| Compound | Space group | Functional | CIELAB lightness | Color coordinate a* | CIELAB b* (+ yellow, − blue) | Chroma C* |
|---|---|---|---|---|---|---|
| tetragonal La5Ni2Te | I4/mcm, #140 | DFT (r2SCAN) | 77 | -3 | 3 | 4 |
| Sc3SnSe2 | Immm | DFT (r2SCAN) | 70 | 0.00 | 2 | 2 |
| LaCu2Ag | R-3m | DFT (r2SCAN) | 78 | -1 | 9 | 9 |
| hexagonal LaPd2Au3 | P6/mmm, #191 | DFT (r2SCAN) | 81 | 0.00 | 0.00 | 1 |
| orthorhombic Ca6AgZn5 | Cmmm, #65 | DFT (r2SCAN) | 75 | 2 | -4 | 4 |
| rhombohedral YScAu4Ga2 | R-3m, #166 | DFT (r2SCAN) | 84 | 2 | 12 | 12 |
| tetragonal ordered Zr3In0.25Al0.75 | P4/mmm, #123 | DFT (r2SCAN) | 80 | -3 | 0.00 | 3 |
| monoclinic YZnGa3 | C2, #5 | DFT (r2SCAN) | 81 | 1 | 0.00 | 1 |
| tetragonal MoNiPt2 | I4/mmm, #139 | DFT (r2SCAN) | 83 | -1 | -6 | 6 |
| C15 titanium diberyllide | - | DFT (r2SCAN) | 79 | 0.00 | 5 | 5 |
| LaMgZn2Ge2 | P-3m1 | DFT (r2SCAN) | 77 | 3 | -3 | 4 |
| tetragonal LaBi2Cu2O4Te2 | I4/mmm, #139 | r²SCAN+rVV10 | 59 | -2 | -1 | 2 |
| Ti2Pt2In | P42/mnm | DFT (r2SCAN) | 80 | 2 | 2 | 3 |
| tetragonal Y2Ir5GaB2 | P4/mbm, #127 | DFT (r2SCAN) | 76 | 0.00 | 0.00 | 0.00 |
| hexagonal Ta6MnSn2 | P-62m, #189 | DFT (r2SCAN) | 78 | 1 | 2 | 3 |
| MgZn2-type YbCd2 | - | DFT (r2SCAN) | 87 | -2 | 3 | 4 |